Simulation summary

According to r2SCAN, a Si–vacancy defect pair (Si(La)–V(O)) in A-type La₂O₃ (O site (4 × La, 2.37–2.45 Å), q = +1) has a Bader charge of one O atom 2.1 Å from the defect center of -1.53 e, an O Bader charge averaged over 2 atoms located 2.5 Å from the center of the defect of -1.55 e, a Bader charge of one La atom 2.8 Å from the defect center of 2.06 e, a La Bader charge averaged over 2 atoms located 3.1 Å from the center of the defect of 2.06 e, an O Bader charge averaged over 4 atoms located 3.3 Å from the center of the defect of -1.39 e and a Bader charge of one O atom 3.8 Å from the defect center of -1.44 e. According to r2SCAN on r2SCAN+rVV10 geometries, a surface O atom (bonded to H and 2 Hf, and to Mg of the adsorbate; 0.2 Å above the adsorbate-free surface's top heavy atom) beside the adsorbed product of the step O-H* + MgCp2 → O-Mg(C5H5)* + CpH on hydroxylated monoclinic HfO2(001), with 7.6 bridging OH per nm² (coverage 0.95 per nm²) (remark: the product may have lower forms) has an O Bader charge (ground state) of -1.42 e and a q_Bader(O) with the core hole (hole charge included) of -0.88 e. At the r2SCAN level, a Ta–O defect pair (Ta(Hf)–Oᵢ) in HfZrO₄ (No. 7) (polar orthorhombic phase, alternating Hf/Zr (001) layers, charge state -1) shows a Bader charge of one O atom 4.7 Å from the defect center of -1.30 e, a Bader charge of one O atom 4.9 Å from the defect center of -1.35 e, a Bader charge of one Hf atom 5.1 Å from the defect center of 2.67 e, a Bader charge of one O atom 5.3 Å from the defect center of -1.29 e, a Bader charge of one Zr atom 5.5 Å from the defect center of 2.66 e and a Bader charge of one O atom 6.0 Å from the defect center of -1.33 e. At the r2SCAN level, a N–vacancy defect pair (N(O)–V(O)) in zircon (ZrSiO₄) (charge -1, atom: O with 1 Si at 1.64 Å and 2 Zr at 2.10 to 2.31 Å, 2.5 Å from the defect) shows a net Bader charge on O in the ground state of -1.47 e and a defect-induced change in the Bader charge on oxygen of 0.01 e. At the r2SCAN on r2SCAN+rVV10 geometries level, an O atom (bonded to C and Si, and to Mo of the surface; one of 2 alike) of intact adsorbed Si(OEt)4 on Mo(110) surface with a 1/2 ML (2×1) oxygen overlayer in threefold sites (at a coverage of 0.89/nm²) (remark: at best metastable, as a reacted form is lower) shows an O Bader charge (ground state) of -1.37 e, a q_Bader(O) with the core hole (hole charge included) of -0.82 e, an adsorbate's uptake of Bader electrons in response to core ionisation (overstates the charge transfer) of 0.31 and a difference between the highest and lowest initial-state O 1s shifts of like atoms of 0.05 eV. At the r2SCAN on r2SCAN+rVV10 geometries level, a surface O atom (bonded to H and In, and to Hf of the adsorbate; 0.5 Å above the adsorbate-free surface's top heavy atom) beside reacted Hf(NMe2)4 (turned into C8H25HfN4 (with H from the slab, on In and O)) on hydroxylated bixbyite In2O3(111), with 3.4 bridging OH per nm² (coverage 0.56 per nm²) (remark: other products may be lower) shows an O Bader charge (ground state) of -1.34 e and a q_Bader(O) with the core hole (hole charge included) of -0.83 e. At the r2SCAN on r2SCAN+rVV10 geometries level, an O atom (bonded to H and C; donating an H bond to O) of intact adsorbed EtCOOH on Ir(111), with a quarter layer of O in fcc hollows (2×2) (coverage 0.98 per nm²) (remark: at best metastable, as a reacted form is lower) shows an O Bader charge (ground state) of -1.22 e, a q_Bader(O) with the core hole (hole charge included) of -0.76 e and an adsorbate's uptake of Bader electrons in response to core ionisation (overstates the charge transfer) of 0.44. According to r2SCAN on r2SCAN+rVV10 geometries, an O atom (bonded to C, and to Si of the surface) of intact adsorbed Co2(CO)8 on Si-terminated bare CoSi₂(111) surface (outermost trilayer Si-Co-Si) (at a coverage of 0.91/nm²) (remark: at best metastable, as a reacted form is lower) has an O Bader charge (ground state) of -1.34 e, a q_Bader(O) with the core hole (hole charge included) of -0.85 e and an adsorbate's uptake of Bader electrons in response to core ionisation (overstates the charge transfer) of 0.77. At the r2SCAN level, a Ga–Mg defect pair (Ga(Si)–Mg(Si)) in α-quartz SiO₂ (No. 154) (charge -1, atom: O with 1 O at 1.52 Å, 1 Ga at 1.97 Å and 1 Mg at 1.98 Å, 2.0 Å from the defect) shows a net Bader charge on O in the ground state of -0.69 e and a defect-induced change in the Bader charge on oxygen of 0.94 e. According to r2SCAN on r2SCAN+rVV10 geometries, an O atom (bonded to H and C, and to Si of the surface) of intact adsorbed EtOH on bare 4H-SiC(11-20) (coverage 0.93 per nm²) (remark: at best metastable, as a reacted form is lower) has an O Bader charge (ground state) of -1.36 e, a q_Bader(O) with the core hole (hole charge included) of -0.85 e and an adsorbate's uptake of Bader electrons in response to core ionisation (overstates the charge transfer) of 0.26. According to r2SCAN on r2SCAN+rVV10 geometries, an O atom (in C9H21O3Ti; bonded to C and Ti, and to Ti of the surface; one of 3 alike) of the adsorbed product of the step Ti(OiPr)4 → Ti(OiPr)3* + OiPr* on clean (100) surface of TiN (at a coverage of 0.86/nm²) (remark: not fully relaxed in its magnetic state; the product may have lower forms) has an O Bader charge (ground state) of -1.23 e and a difference between the highest and lowest initial-state O 1s shifts of like atoms of 0.06 eV. At the r2SCAN on r2SCAN+rVV10 geometries level, an O atom (bonded to C and Ti; one of 2 alike) of intact adsorbed Ti(OMe)4 on clean (111) surface of copper (at a coverage of 1.14/nm²) (remark: the hole is probably overscreened in this small cell; a charge-transfer final state, so the main line may lie higher) shows a q_Bader(O) with the core hole (hole charge included) of -0.69 e and an adsorbate's uptake of Bader electrons in response to core ionisation (overstates the charge transfer) of 0.68. According to r2SCAN, a F–Sr defect pair (F(O)–Sr(Zr)) in m-ZrO₂ (O site (3 × Zr, 2.05–2.16 Å), q = -1) has a Bader charge of one O atom 3.3 Å from the defect center of -1.36 e, a Bader charge of one O atom 3.4 Å from the defect center of -1.36 e, an O Bader charge averaged over 2 atoms located 3.5 Å from the center of the defect of -1.33 e, a partial charge q from Bader analysis of one O atom 3.6 Å away from the defect center, the lower in signed value of 2 types there of -1.36 e, a Bader charge on a single O atom at 3.6 Å from the defect centre, the higher of 2 distinct values there of -1.30 e and a Bader charge of one Zr atom 4.1 Å from the defect center of 2.64 e. At the r2SCAN on r2SCAN+rVV10 geometries level, a surface O atom (bonded to H, and to C of the adsorbate; accepting an H bond from O, donating an H bond to O; 1.4 Å above the adsorbate-free surface's top heavy atom) beside reacted butanal (turned into C4H9O2 (with OH from the slab, on Ti)) on hydroxyl-covered anatase TiO₂(001) with a terminal OH density of 4.7 × 10¹⁴ cm⁻² (at a coverage of 0.78/nm²) (remark: the real surface's full reconstruction is left out; other products may be lower) shows an O Bader charge (ground state) of -1.21 e and a q_Bader(O) with the core hole (hole charge included) of -0.74 e. At the r2SCAN level, a Hf–vacancy defect pair (Hf(Ge)–V(O)) in alpha-quartz GeO₂ (No. 152) (net charge +2 e) shows a Bader charge of one O atom 3.6 Å from the defect center of -1.25 e, a Bader charge of one O atom 3.7 Å from the defect center of -1.25 e, a Bader charge of one Ge atom 3.9 Å from the defect center of 2.47 e, a Bader charge of one O atom 4.5 Å from the defect center of -1.31 e, a Bader charge of one Ge atom 4.7 Å from the defect center of 2.47 e and a Bader charge of one O atom 4.8 Å from the defect center of -1.28 e. At the r2SCAN on r2SCAN+rVV10 geometries level, a surface O atom (bonded to H and 3 Zn; 1.7 Å below the adsorbate-free surface's top heavy atom) beside reacted HF (split into F (on Zn) and H (on O)) on fluorinated wurtzite ZnO(10-10), with 11.9 F per nm² (coverage 0.75 per nm²) (remark: the surface is metastable, as it has a lower form; other products may be lower) shows an O Bader charge (ground state) of -1.28 e and a q_Bader(O) with the core hole (hole charge included) of -0.98 e. At the r2SCAN on r2SCAN+rVV10 geometries level, a surface O atom (bonded to H and Ga, and to Al of the adsorbate; donating an H bond to O; level with the adsorbate-free surface's top heavy atom; one of 2 alike) beside the adsorbed product of the step O-H* + AlMe3 → O-AlMe2* + CH4 on GaN(0001) with its top Ga layer fully capped by OH and H₂O in a 3:1 ratio (at a coverage of 0.95/nm²) (remark: the slab has an unscreened polarization field; the surface is metastable, as it has a lower form; the product may have lower forms) shows an O Bader charge (ground state) of -1.44 e, a q_Bader(O) with the core hole (hole charge included) of -0.88 e and a difference between the highest and lowest initial-state O 1s shifts of like atoms of 0.17 eV. According to r2SCAN, a Na–vacancy defect pair (Na(Sn)–V(O)) in alpha-SnO (No. 129) (net charge +1 e) has a Bader charge of one O atom 6.0 Å from the defect center of -1.32 e. At the r2SCAN level, an O atom (bonded to 1 Si at 1.60 Å and 1 Ti at 1.85 Å with an angle of 140°; bonded to the added Ti; 3.4 Å into the amorphous SiO2 from the electrode's outer plane) at Ti on Si's site (2.6 Å into the amorphous SiO2 from the electrode's outer plane) in a stack of amorphous SiO2 between Ru(0001) electrodes with 1.1 more O per nm² (remark: one small model of the interface) shows an O Bader charge (ground state) of -1.47 e and an on-site electron population difference, core-hole state minus ground state, in bands within ~1 eV of EF of 0.00. According to r2SCAN, an O atom (bonded to 3 Al at 1.73 to 1.82 Å; 2.7 Å from the defect's centre; 3.8 Å into the amorphous Al2O3 from the electrode's outer plane) at interstitial O (1.9 Å into the amorphous Al2O3 from the electrode's outer plane) in a stack of Al₂O₃ (amorphous) contacted on both sides by TiN(001) (remark: one small model of the interface; the stack has a lower, rebuilt form; includes a wider rearrangement of the stack) has an O Bader charge (ground state) of -1.73 e and an on-site electron population difference, core-hole state minus ground state, in bands within ~1 eV of EF of 0.00. At the r2SCAN level, an O atom (bonded to 4 Hf at 2.15 to 2.33 Å; 2.4 Å from the defect's centre; 4.1 Å into the monoclinic HfO2(010) from the electrode's outer plane) at H on O's site (1.8 Å into the monoclinic HfO2(010) from the electrode's outer plane) in a stack of m-HfO₂(010) between two Mo(110) contacts (5.6 extra O/nm²) (remark: one small model of the interface) shows an O Bader charge (ground state) of -1.39 e and an on-site electron population difference, core-hole state minus ground state, in bands within ~1 eV of EF of 0.00. According to r2SCAN, a F–Si defect pair (F(O)–Si(Hf)) in zircon-type HfSiO₄ (charge -1, atom: O with 2 Si at 1.63 to 1.90 Å and 1 Hf at 2.23 Å, 1.9 Å from the defect) has a net Bader charge on O in the ground state of -1.59 e and a defect-induced change in the Bader charge on oxygen of -0.11 e. At the r2SCAN level, an O–H defect pair (O(As)–Hᵢ) in zinc-blende AlAs (charge +2, atom: O with 1 H at 0.98 Å and 2 Al at 1.93 Å, part of the defect) shows a net Bader charge on O in the ground state of -1.52 e. At the r2SCAN level, an Al–Ti defect pair (Al(Ga)–Ti(Ga)) in beta-Ga₂O₃ (Ga site (6 × O, 1.94–2.07 Å), q = +1) shows a Bader charge of one O atom 1.2 Å from the defect center of -1.31 e, a Bader charge of one O atom 1.4 Å from the defect center of -1.38 e, an O Bader charge averaged over 2 atoms located 2.4 Å from the center of the defect of -1.39 e, an O Bader charge averaged over 2 atoms located 2.5 Å from the center of the defect of -1.27 e, a Bader charge of one Ga atom 2.7 Å from the defect center of 2.00 e and a Ga Bader charge averaged over 2 atoms located 3.0 Å from the center of the defect of 1.92 e.